First-principles data

Crystal & Space group & Functional & Splitting between the top valence band and the next same-spin band [eV] \\
\hline
TlCrP2Se7 & C2 & r²SCAN+rVV10 & 0.02 \\